silver gallium oxide (I-42d, no. 122) | MACE-MPA-0 (machine-learned potential) | modulus of rigidity (Hill average): 13.17 GPa | Young's modulus (Voigt–Reuss–Hill average): 37.67 GPa | single-crystal elastic constant C11: 110.9 GPa | single-crystal elastic constant C12: 102.5 GPa | single-crystal elastic constant C13: 77.54 GPa | single-crystal elastic constant C33: 95.59 GPa